Task: estimate the DFT (r2SCAN) result for the Bi3Pd2(10-11) surface (space group P63/mmc).
Answer: surface energy 0.54 J/m2

Task: estimate the r2SCAN+D4 result for the (0001) surface of Bi20Se3 (space group P-3m1).
Answer: surface energy 0.19 J/m2

Task: estimate the DFT (r2SCAN) result for the (10-14) surface of LuAgS2 (space group R-3m).
Answer: surface energy 0.46 J/m2

Q: What does DFT (r2SCAN) give for the Be3SrO4(10-10) surface (space group P6322)?
A: The surface energy is 1.35 J/m2.

Q: What does DFT (r2SCAN) give for the Pd3Ge(111) surface (space group Pnma)?
A: The surface energy is 1.44 J/m2.

Task: estimate the DFT (r2SCAN) result for the (10-11) surface of TiW4C5 (space group P63/mmc).
Answer: surface energy 3.59 J/m2

Task: estimate the DFT (r2SCAN) result for the brownmillerite In2Sr2O5(010) surface.
Answer: surface energy 1.13 J/m2

Q: What does DFT (r2SCAN) give for the IrBaAs3(112) surface (space group I4mm)?
A: The surface energy is 0.57 J/m2.

Q: What does r2SCAN+U+rVV10 give for the (211) surface of NaNi2CoO6 (space group I41/amd) (no spin) (remark: may be polar)?
A: The surface energy is 1.75 J/m2.

Task: estimate the r2SCAN+rVV10 result for the Cd2HgF6(10-10) surface (space group P-3m1).
Answer: surface energy 0.79 J/m2

Task: estimate the r2SCAN+rVV10 result for the LiCl·H2O(201) surface (space group Pmma).
Answer: surface energy 0.36 J/m2

Task: estimate the r2SCAN+rVV10 result for the BeBa5B2N6(110) surface (space group P4/mmm) (remark: perhaps lowered by a distortion).
Answer: surface energy 1.55 J/m2

Task: estimate the DFT (r2SCAN) result for the (103) surface of W2Mo2C3 (space group Pmn21).
Answer: surface energy 3.44 J/m2

Task: estimate the DFT (r2SCAN) result for the Sn3Ba8Sb4O24(111) surface (space group Cmmm) (remark: perhaps lowered by a distortion).
Answer: surface energy 1.26 J/m2

Q: What does r2SCAN+rVV10 give for the antiperovskite InNi3N(100) surface (non-spin-polarized)?
A: The surface energy is 1.59 J/m2.

Task: estimate the DFT (r2SCAN) result for the ReWTa4B4(201) surface (space group P4/m).
Answer: surface energy 3.30 J/m2

Task: estimate the DFT (r2SCAN) result for the Al3CuTi2(11-23) surface (space group R-3m).
Answer: surface energy 1.85 J/m2

Task: estimate the DFT (r2SCAN) result for the WCa3O6(10-1) surface (space group P21/c).
Answer: surface energy 1.15 J/m2

Q: What does DFT (r2SCAN) give for the ZnIrHf2(331) surface (space group Fm-3m)?
A: The surface energy is 1.53 J/m2.

Task: estimate the DFT (r2SCAN) result for the TiCuS2(10-11) surface (space group R3m).
Answer: surface energy 0.56 J/m2

Task: estimate the DFT (r2SCAN) result for the Sn4ZrAl2O13(100) surface (space group P2/m).
Answer: surface energy 1.39 J/m2

Q: What does DFT (r2SCAN) give for the TaRhPb2O6(100) surface (space group Fm-3m)?
A: The surface energy is 1.11 J/m2.

Q: What does DFT (r2SCAN) give for the Ta12Na5N20(51-3) surface (space group C2/m)?
A: The surface energy is 1.01 J/m2.

Q: What does DFT (r2SCAN) give for the GaCu6Ge(001) surface (space group P4/mmm)?
A: The surface energy is 1.42 J/m2.

Q: What does r2SCAN+rVV10 give for the SbN9(111) surface (space group P-1)?
A: The surface energy is 0.20 J/m2.

Q: What does DFT (r2SCAN) give for the AgBa2P(0001) surface (space group R-3m)?
A: The surface energy is 0.36 J/m2.

Q: What does DFT (r2SCAN) give for the (101) surface of Sc4TaC4 (space group C2/m)?
A: The surface energy is 1.37 J/m2.

Task: estimate the r2SCAN+rVV10 result for the Si2O3Te(100) surface (space group P21) (alternative slab cut) (remark: may be polar).
Answer: surface energy 1.00 J/m2

Task: estimate the DFT (r2SCAN) result for the SnPt3(10-11) surface (space group P63/mmc).
Answer: surface energy 1.50 J/m2

Task: estimate the r2SCAN+U result for the (310) surface of NiMn4O5 (space group I4/m).
Answer: surface energy 0.85 J/m2

Q: What does DFT (r2SCAN) give for the N3H12NaSn4F12(01-1) surface (space group P1)?
A: The surface energy is 0.23 J/m2.

Q: What does r2SCAN+rVV10 give for the Ga2Mg29Te32(100) surface (space group P-42m)?
A: The surface energy is 0.73 J/m2.